{"formula": "Bi₂Mg", "sg": "C2/m, monoclinic", "xc": "r2SCAN+rVV10", "states at Fermi level with spin-orbit coupling [per eV per atom]": 0.46}
{"formula": "Cu₂Pt₅", "sg": "C2/c, monoclinic", "xc": "r²SCAN", "states at Fermi level with spin-orbit coupling [per eV per atom]": 0.90, "cohesive energy with spin-orbit coupling [eV/atom]": 4.85}
{"formula": "CoMn₂Hf₃", "sg": "Pmmm, orthorhombic", "xc": "r²SCAN", "states at Fermi level with spin-orbit coupling [per eV per atom]": 0.61, "cohesive energy with spin-orbit coupling [eV/atom]": 5.01}
{"formula": "SnPt₂Hf₂", "sg": "P4/mbm, tetragonal", "xc": "r²SCAN", "states at Fermi level with spin-orbit coupling [per eV per atom]": 0.37}
{"formula": "Ir₆VTi", "sg": "P4/mmm, tetragonal", "xc": "r²SCAN", "states at Fermi level with spin-orbit coupling [per eV per atom]": 0.50, "cohesive energy with spin-orbit coupling [eV/atom]": 6.62}
{"formula": "Ca2Pt4CuSi3", "sg": "P-4m2", "xc": "r²SCAN", "states at Fermi level with spin-orbit coupling [per eV per atom]": 0.52, "cohesive energy with spin-orbit coupling [eV/atom]": 5.17}
{"formula": "Ni₂TaSe₃", "sg": "P2₁/m, monoclinic", "xc": "r2SCAN+rVV10", "states at Fermi level with spin-orbit coupling [per eV per atom]": 0.48}
{"formula": "Au₂Ti₅Si₂", "sg": "Cmce, orthorhombic", "xc": "r²SCAN", "states at Fermi level with spin-orbit coupling [per eV per atom]": 0.80}
{"formula": "ReBiO₄", "sg": "Cmcm, orthorhombic", "xc": "r²SCAN", "states at Fermi level with spin-orbit coupling [per eV per atom]": 0.20}
{"formula": "Ir₄TiLa₂Si₃", "sg": "P4̄m2, tetragonal", "xc": "r²SCAN", "states at Fermi level with spin-orbit coupling [per eV per atom]": 0.46, "cohesive energy with spin-orbit coupling [eV/atom]": 6.27}
{"formula": "Sr3Ag4Sn7", "sg": "C2/m", "xc": "r²SCAN", "states at Fermi level with spin-orbit coupling [per eV per atom]": 0.35}
{"formula": "ZnHf₄C₃", "sg": "P6₃/mmc, hexagonal", "xc": "r²SCAN", "states at Fermi level with spin-orbit coupling [per eV per atom]": 0.21, "cohesive energy with spin-orbit coupling [eV/atom]": 6.92}
{"formula": "BiGaMg₁₄", "sg": "Amm2, orthorhombic", "xc": "r²SCAN", "states at Fermi level with spin-orbit coupling [per eV per atom]": 0.34}
{"formula": "Ba2Pd4AgBi3", "sg": "P-4m2", "xc": "r2SCAN+rVV10", "states at Fermi level with spin-orbit coupling [per eV per atom]": 0.46}
{"formula": "Sn₄Cu₄Er₃", "sg": "Immm, orthorhombic", "xc": "r²SCAN", "states at Fermi level with spin-orbit coupling [per eV per atom]": 0.19}
{"formula": "La₂CaSb₂", "sg": "P4/mbm, tetragonal", "xc": "r2SCAN+rVV10", "states at Fermi level with spin-orbit coupling [per eV per atom]": 0.30}
{"formula": "Sn₃NiY₃", "sg": "C2/m, monoclinic", "xc": "r²SCAN", "states at Fermi level with spin-orbit coupling [per eV per atom]": 0.50}
{"formula": "Zn₃CuPt₄", "sg": "I4/mmm, tetragonal", "xc": "r²SCAN", "states at Fermi level with spin-orbit coupling [per eV per atom]": 0.27, "cohesive energy with spin-orbit coupling [eV/atom]": 4.11}
{"formula": "Au₃Cu₄Mg₂", "sg": "C2/m, monoclinic", "xc": "r²SCAN", "states at Fermi level with spin-orbit coupling [per eV per atom]": 0.27}
{"formula": "Ir₃Rh₁₂Cr", "sg": "P4/mmm, tetragonal", "xc": "r²SCAN", "states at Fermi level with spin-orbit coupling [per eV per atom]": 1.05, "cohesive energy with spin-orbit coupling [eV/atom]": 5.41}
{"formula": "ZnCu₃Pt₄", "sg": "I4/mmm, tetragonal", "xc": "r²SCAN", "states at Fermi level with spin-orbit coupling [per eV per atom]": 0.43, "cohesive energy with spin-orbit coupling [eV/atom]": 4.49}
{"formula": "Pd₅CuTe₈", "sg": "F4̄3m, cubic", "xc": "r2SCAN+rVV10", "states at Fermi level with spin-orbit coupling [per eV per atom]": 0.58}
{"formula": "CuCm2O4", "sg": "I4/mmm", "xc": "r2SCAN+U", "states at Fermi level with spin-orbit coupling [per eV per atom]": 0.27}
{"formula": "AlPt₉Zr₂", "sg": "P4/mmm, tetragonal", "xc": "r²SCAN", "states at Fermi level with spin-orbit coupling [per eV per atom]": 0.33, "cohesive energy with spin-orbit coupling [eV/atom]": 6.05}
{"formula": "Co₂FeTa", "sg": "P4/mmm, tetragonal", "xc": "r²SCAN", "states at Fermi level with spin-orbit coupling [per eV per atom]": 0.62, "cohesive energy with spin-orbit coupling [eV/atom]": 5.38}
{"formula": "Pt₄PdTa", "sg": "C2/m, monoclinic", "xc": "r²SCAN", "states at Fermi level with spin-orbit coupling [per eV per atom]": 0.52}
{"formula": "Cr₃W₄V", "sg": "P4/mmm, tetragonal", "xc": "r²SCAN", "states at Fermi level with spin-orbit coupling [per eV per atom]": 0.56, "cohesive energy with spin-orbit coupling [eV/atom]": 5.60}
{"formula": "La2Pt9Al16", "sg": "Immm", "xc": "r²SCAN", "states at Fermi level with spin-orbit coupling [per eV per atom]": 0.25, "cohesive energy with spin-orbit coupling [eV/atom]": 5.20}
{"formula": "Y2ScPt2In3", "sg": "Amm2", "xc": "r²SCAN", "states at Fermi level with spin-orbit coupling [per eV per atom]": 0.50}
{"formula": "CrW₄V₃", "sg": "P4/mmm, tetragonal", "xc": "r²SCAN", "states at Fermi level with spin-orbit coupling [per eV per atom]": 0.51, "cohesive energy with spin-orbit coupling [eV/atom]": 6.01}
{"formula": "Sn₂Sc₂BaO", "sg": "P4/mmm, tetragonal", "xc": "r²SCAN", "states at Fermi level with spin-orbit coupling [per eV per atom]": 0.31}
{"formula": "TaHg₂F₆", "sg": "Cmmm, orthorhombic", "xc": "r2SCAN+rVV10", "states at Fermi level with spin-orbit coupling [per eV per atom]": 0.05}